Calculated properties

At the PBE0-D3(BJ) level, the gas-phase reaction SiH3OC(CF3)(CHC(CF3)(O)) → SiH3OC(CF3)(CHCO) + CF3 (remark: not checked against measurements) shows an enthalpy of reaction at 298 K of 323.2 kJ/mol and an entropy change on reaction at a temperature of 298 K and a pressure of 1 bar of 210 J/(mol K).

According to HSE06, a N–H defect pair (N_O–H_i) in C-type Y2O3 (lowest-energy structure taken separately for each charge) (remark: the pair may not be bound; the supercell may bias an open shell's anisotropy; not checked against measurements) has a lower bound over defect orientations of the formation energy change per unit tensile biaxial strain in the (001) plane, charge +3, Fermi level at VBM of -184 meV/%, a largest (most positive) strain derivative of the formation energy among defect orientations, (001) biaxial tension, charge state +3, Fermi level at the valence band maximum of -5 meV/%, a strain derivative of the defect formation energy for uniaxial stress along [110] (tensile strain positive), charge state +3, EF at the VBM, minimum over defect orientations of -86 meV/% and a formation energy change per unit tensile strain under [110] uniaxial stress, highest value over orientations, q = +3, EF at the valence band maximum of 21 meV/%.

According to r2SCAN ΔSCF on r2SCAN+rVV10 geometries, a Pt atom (bonded to 4 P) of gaseous tetrakis(trifluorophosphine)platinum (Pt(PF3)4) (isolated gas-phase molecule) (remark: its lab check passed, but lacked some of these elements; less sure for a transition metal in a compound) has a core-level Pt 4f7/2 binding-energy shift (relative to Pt bonded to 8 C in gaseous Pt(MeCp)Me3) of 1.66 eV, an initial-state part of the Pt 4f7/2 shift (relative to Pt bonded to 8 C in gaseous Pt(MeCp)Me3) of 1.85 eV and a final-state (screening) part of the Pt 4f7/2 shift (relative to Pt bonded to 8 C in gaseous Pt(MeCp)Me3) of -0.19 eV.

At the HSE06 (partly with r2SCAN force constants) + T-matrix and Boltzmann transport level, a Zn-on-Al substitution in B3 AlP (net charge -1 per defect, number density 1 x 10^20/cm^3, scattering by free charge carriers excluded) (remark: the same calculation in r2SCAN missed its lab check on dopants that give free carriers) shows a LTC at 300 K with the defect modelled solely by its mass difference ΔM of 67.2 W m-1 K-1.

At the r2SCAN + one-dimensional multiphonon theory with HSE06 coupling level, a Hf–H defect pair (Hf_Si–H_i) in low quartz (SiO2) (net magnetization 1 μB (q = 0), 0 μB (q = -1), metastable geometry for q = 0) (remark: one charge is never the lowest (negative U); one vibration describes it poorly; near or past the s-wave limit, so it only shows fast capture; depends on where the coupling is taken; such values missed their lab check badly, and real capture can be far faster) shows an electron capture cross section by direct multiphonon emission at 300 K for the defect in charge state 0 of 9.1e-14 cm².

According to r2SCAN on r2SCAN+rVV10 geometries, a C atom (in C6H10; bonded to 2 C, and to Cl of the surface) of reacted 3-hexyne (turned into C6H10Cl (with Cl from the slab, on Si)) on silicon (100) surface in the 2×1 reconstruction with one chlorine atom bonded to each dimer atom (adsorbed at a surface density of 0.85 × 10¹⁴ per cm²) (remark: other products may be lower) has a C Bader charge (ground state) of -0.17 e, a Bader charge on core-ionised C, counting the hole's positive charge of -0.96 e and a Bader electrons gained by the adsorbate upon core-hole creation (overestimates the charge transfer) of 0.73.

At the PBEsol on r2SCAN geometries level, substitutional Mg on the Ti site at a stacking fault on the (001) plane in TiSi2 in Fddd (displacement vector 1/4[110], lattice parameters b < a < c) (remark: not checked against measurements) shows a segregation energy at the site closest to the fault plane (negative = bound) of -0.169 eV.

According to RPBE + defect scattering theory, substitutional Re in Rh in Fm-3m has a specific residual resistivity (dilute limit) of 1.71 μΩ cm per at.%.

According to ωB97X-D3(BJ), gaseous As(SiMe3)Cl2⁺ (doublet, cation of: dichloro(trimethylsilyl)arsine) has a Hirshfeld atomic charge of As of 0.41 e, a Hirshfeld charge on the trimethylsilyl ligand of 0.54 e, a Hirshfeld charge per Cl atom of 0.03 e, a spin population (Hirshfeld) of the arsenic atom of 0.57, a Hirshfeld spin population on the trimethylsilyl ligand of 0.20 and a Hirshfeld atomic spin population of each Cl of 0.12.

According to r2SCAN+rVV10, Ti(OMe)4 adsorbed on bare Ir(111) (non-dissociative adsorption, θ = 0.98 nm⁻²) (remark: this method missed its lab check; counts from the monomer, though the vapour can be largely dimers) has an adsorption energy, negative when adsorption is favourable of -2.59 eV.

According to RPBE//rev-vdW-DF2, scission of surface-bound Al(CH3)3 into surface-bound Al(CH3)2 and CH3 on Ru(0001) predosed with Al to 13.8 atoms/nm² (A = 1.02 nm²) (remark: an adsorbed state may be short-lived; the surface itself rearranges; the reactant is unbound in this method, so this means little) has an activation energy from the adsorbed reactant of 0.13 eV.

At the LDA level, wurtzite Al0.75Sc0.25N with 8.33% La on the cation sublattice (zero external stress, single Al32Sc12La4N48 SQS cell, concerted ferroelectric switching via layered hexagonal geometry) (remark: the same calculation in r2SCAN+rVV10 missed its lab check; real films switch at far lower fields) shows an Ec (intrinsic, max. path slope, forward) of 16.7 MV/cm and a backward-switching intrinsic Ec, from the steepest gradient of the energy–polarization path of 17.0 MV/cm.

At the PBEsol on r2SCAN geometries level, substitutional Zn on the W site at the maximum of the generalized stacking fault energy (GSFE) curve for 1/2[11-1] slip on the (112) plane in W in Im-3m (remark: not checked against measurements; the reference site may not be converged) shows a segregation energy at the site closest to the fault plane (negative = bound) of -0.859 eV.

According to r2SCAN+rVV10, a shorted capacitor of polar (Pca21) ZrO2 (001) between Mo(110) electrodes (6 cation planes thick, bcc Mo strained to fit the film, abrupt single-domain model, polarization counted from cubic fluorite) (remark: not checked against measurements) has a bulk-averaged out-of-plane polar cation–anion offset Δz_bulk of 0.29 Å.

According to harmonic transition-state theory on RPBE//rev-vdW-DF2, the loss of one Cl atom from adsorbed MoCl4 to the Mo(111) surface, leaving MoCl3* and Cl* (remark: it probably has a faster way to split; the saddle is mainly another motion than the bond's breaking; further bonds break past the saddle) has a log10 kf(200 °C) in s⁻¹ of 11.1, a log10 kf(300 °C) in s⁻¹ of 11.3, a log10 kf(400 °C) in s⁻¹ of 11.5, a log10 of the reverse rate constant in s⁻¹ at 300 °C, per site at unit coverages of -9.1 and a log10 of the reactive sticking probability at 300 °C of 0.0.

According to PBEsol (partly with r2SCAN force constants) + T-matrix and Boltzmann transport, a Zn interstitial defect in 3C-SiC (net charge +2 per defect, number density 1 x 10^20/cm^3, scattering by free charge carriers excluded) (remark: the same calculation in r2SCAN missed its lab check on dopants that give free carriers; the defect's scattering is probably a little low; may not be converged in the phonon mesh) has a κ_lat at 300 K with defect-induced IFC changes alone (defect mass set to zero) of 279 W m-1 K-1.

At the r2SCAN level, tellurium-doped HfO2, antipolar orthorhombic phase (Pbca), dopant concentration 3.12% of cation sites (σ = 0, single SQS configuration, Hf31TeO64) (remark: not checked against measurements) shows a minimum pseudocubic lattice parameter of 5.017 Å, a pseudocubic lattice parameter bpc, with apc ≤ bpc ≤ cpc of 5.073 Å and a longest pseudocubic lattice constant of 5.238 Å.

According to r2SCAN-D4//ωB97X-D3(BJ), the gas-phase ion-pair formation e⁻ + Ru(EtCp)Et(CO) → RuEt(CO)⁺ (rearranged) + EtCp⁻ + e⁻ (remark: not checked against measurements; a ground state's spin is unsure) has a reaction threshold energy from thermochemistry at 0 K of 9.33 eV.

At the PBEsol on rescaled r2SCAN geometries level, a free-standing 0.72 nm thick (100) film of Cu in Fm-3m (4 atomic layers, with 7.8 N atoms/nm² adsorbed in an ordered layer on the top face, 300 K, current along [011]) (remark: not checked against measurements) shows a ballistic conductance per unit width for a Fermi level shift of -0.2 eV of 5.54 G₀/nm, a ballistic conductance per unit width for a Fermi level shift of -0.1 eV of 5.15 G₀/nm, a ballistic conductance per unit width for a Fermi level shift of +0.1 eV of 5.10 G₀/nm and a ballistic conductance per unit width for a Fermi level shift of +0.2 eV of 5.32 G₀/nm.

According to G0W0@r2SCAN + r2SCAN relaxation energies, a Pd-on-Al substitution in sapphire (Al2O3) (remark: less sure for a partly filled d or f shell; an unsure finite-size correction; the host's gap may be too narrow; not converged with the cell's size; not checked against measurements) has a (2−/3−) triple acceptor level above the valence band of 7.62 eV.

At the optB88-vdW//rev-vdW-DF2 level, the reaction 2 Ni(CH2CHCH2)Cp(g) + 1/2 Si2Cl6(g) + 11/10 H2(g) → Ni2Si(s) + 16/5 CpH(g) + 3 HCl(g) (remark: this method missed its lab check, putting depositions too far uphill) shows a reaction energy without zero-point or thermal corrections of 0.38 eV, a reaction Gibbs energy at 200 °C with all gaseous species at partial pressures of 1 bar of -1.52 eV, a reaction Gibbs energy at 300 °C with all gaseous species at partial pressures of 1 bar of -1.89 eV and a reaction Gibbs energy at 400 °C with all gaseous species at partial pressures of 1 bar of -2.25 eV.

According to transition-state theory on optB88-vdW//r2SCAN+rVV10 (no better than guessing on published processes), the initial uptake of bis(ethylcyclopentadienyl)ruthenium after the inhibitor chlorotrimethylsilane (100 Pa; a full layer wherever it stays) on bare Ru(0001) versus methylated amorphous SiO2 (a model of SiOCH), with 2.8 Si-CH3 and 1.4 OH per nm² (precursor at 10 Pa) (remark: r2SCAN+rVV10 missed its lab check on sticking probabilities; first steps on ideal surfaces, not a film's selectivity; one patch of a glass that a learned potential made; the slab may have a lower form; this approach missed its lab check on selectivity; uptake on Ru(0001) may be too high; uptake on SiOCH may be too high) has a lg of the substrate-to-substrate uptake rate ratio, Ru(0001) divided by SiOCH, T = 250 °C of 14.7.

According to a mean-field microkinetic model on r2SCAN+rVV10//rev-vdW-DF2 (worse than guessing on published processes), the RhAl film grown by thermal ALD from successive RhF6, Al(CH3)2Cl and H2 exposures, in that order, on Al/Rh-terminated RhAl(110) (doses: 10 Pa for 2 s then 100 Pa for 10 s then 100 Pa for 10 s, with 5 s purges) (remark: this model missed its lab check; saturation is unsure, as dense layers rebuild the surface; self-limited growth, off the film's composition; may be a numerical spike) has a net number of Al atoms deposited per unit area per cycle at 100 °C of 0.20 atoms/nm² and a net number of Rh atoms deposited per unit area per cycle at 100 °C of 4.8 atoms/nm².

According to r2SCAN+rVV10, SiHCl3 adsorbed on a-Si2N2O with mixed termination (1.7 NH2 + 3.4 OH + 3.4 NH per nm²) (supercell area of 1.18 nm²) (remark: not checked against measurements; includes a surface proton's move; one patch of a glass that a learned potential made; the slab has a lower form) has a molecular adsorption energy, E(surface + molecule) − E(surface) − E(molecule) of -0.54 eV.

At the HSE06 ΔSCF level, a Si atom (bonded to 1 H at 1.61 Å and 3 Si at 2.33 to 2.35 Å; bonded to the added H; 7.3 Å into the Si from the interface) at interstitial H (charge +1; 8.0 Å into the Si from the interface) in a stack of Si(001)–Si4O5N2 interface (remark: atoms' shifts narrowly missed their lab check; one small model of the interface; the frozen core made Si's shifts 12% too large in test molecules) shows a Si 2p core-level shift (CLS) referenced to the same atom in the defect-free cell of 1.08 eV.

At the transition-state theory on optB88-vdW//r2SCAN+rVV10 level, the reaction [C4H9S]* + MoO2Cl2 → Cl* + [C4H9S]MoO2Cl* at a full inhibitor layer of butanethiol (bound by BuSH → C4H9S* + ½ H2; 6.1 per nm²), less one molecule per cell, on bare Co(0001) (1.47 nm² cell, gas at 10 Pa) (remark: not checked against measurements; a higher saddle may lie on the way; no saddle was found; the products lie above the transition state; with estimated vibrations) shows a log10 of the site-normalised forward rate (s⁻¹) at 400 °C, reverse step neglected of 4.2.

At the PBE0-D3(BJ)//ωB97X-D3(BJ) level, the separation of gas-phase Sr(O2CH) into neutral Sr and O2CH fragments (remark: not checked against measurements) shows a ΔE_diss(0 K) of 4.68 eV.

According to ωB97M-V/SMD//B3LYP-D4, the aqueous cleavage of the Si-Si bond of SiH(OSiH3)2-SiH3 (a cluster model of silicon's native oxide) by OH⁻ (3 further explicit waters, etchant at 1 mol/L, associative path) (remark: this method missed its lab check) has a ΔEel(separated reactants → reactant complex) of -24.5 kJ/mol, a ΔE_elec of TS1 (Si–O formation, H transfer) vs. separated reactants of -27.7 kJ/mol, an electronic energy of the first intermediate (adduct) relative to the separated reactants of -85.5 kJ/mol, an Eel(TS2, Si–Si breaking) − Eel(separated reactants) of -66.6 kJ/mol, a ΔEel(separated reactants → IM2, bond broken and new group on the central atom) of -94.8 kJ/mol and an electronic energy of TS3 (H transfer) relative to the separated reactants of -81.3 kJ/mol.

At the ωB97M-V//ωB97X-D3(BJ) level, the gas-phase dissociation Mo(NtBu)2H⁻ → Mo(NtBu)2⁻ + H (remark: not checked against measurements; a ground state's spin is unsure) shows a 0 K dissociation energy of 3.14 eV.

At the PBEsol ΔSCF on r2SCAN geometries level, an Ir-on-Ga substitution in InGaZnO4 in P2/m (Ga and Zn ordered in rows, charge +2, atom: O with 1 Ir at 1.84 Å, 2 Zn at 2.08 to 2.09 Å and 1 Ga at 2.39 Å, 1.8 Å from the defect) (remark: such values missed their lab check; less sure, as charge may have moved towards the hole) shows an O 1s core-level shift relative to the same site in the perfect crystal of 1.74 eV and an O 1s core-level binding energy shift relative to the average over O sites in the perfect crystal of 1.84 eV.

According to r2SCAN+rVV10, lanthanum and scandium co-doped monoclinic HfO2 (P21/c) on 6.25% and 6.25% of cation sites respectively, with 3.12% of O sites vacant for charge compensation (σ = 0, single SQS configuration, Hf28La2Sc2O62) has a monoclinic angle of 97.9 ° and an average volume per cation of 34.74 Å3.

At the r2SCAN level, the Ni adatom on Si-terminated fluorite NiSi2(311) (bulk-truncated surface, most stable termination) (remark: not checked against measurements; its lowest form is Ni on Si's site plus Si adatom; which defect holds an off-stoichiometry is unsure; a lower form of the defect may exist; this ideal face wouldn't be stable in equilibrium) shows an effective formation energy with chemical potentials set by the stoichiometric bulk crystal at 300 °C of 0.90 eV.